Simulation summary

monoclinic K2PdF4 (110) [C2/m, no. 12], 10.0-Å-thick slab by HSE06 -> electron affinity χ 1.7 eV